First-principles data

When the complex formed by a substitutional Zn dopant and a substitutional C dopant in diamond cubic silicon (Fd-3m, cubic) (charge 0, spin 1, about C3v symmetry, nucleus: Si with 3 Si at 2.35 Å and 1 Zn at 2.55 Å, with the most spin, mean of 3 alike) is calculated with HSE06 (remark: the isotropic part lacks core polarization), the isotropic hyperfine constant a(²⁹Si) is -59.1 MHz and the anisotropic ²⁹Si hyperfine constant b (A∥ = a + 2b) is -16.9 MHz. When the complex formed by a N vacancy defect and Ti incorporated on the Si sublattice in beta-silicon nitride (P6$_3$/m, hexagonal) (charge 0, spin 1/2, on the N site with 3 Si at a mean 1.73 Å, about Cs symmetry, nucleus: Si with 4 N at 1.70 to 1.75 Å, 2.96 Å from the atom with the most spin, mean of 2 alike) is calculated with PBEsol on HSE06 geometries (remark: the isotropic part lacks core polarization), the isotropic hyperfine constant a(²⁹Si) is -16.5 MHz and the anisotropic ²⁹Si hyperfine constant b (A∥ = a + 2b) is -0.86 MHz.